Within MACE-MPA-0 (machine-learned potential), orthorhombic AgInS2 (110) (film 10.6 angstroms in thickness) is found to have a surface energy of 0.40 J/m².
Within GGA-PBEsol, orthorhombic ordered Mg0.5Zn0.5O (010) (space group Pmc2_1) (film 11.2 angstroms in thickness) is found to have a surface energy of 1.32 J/m².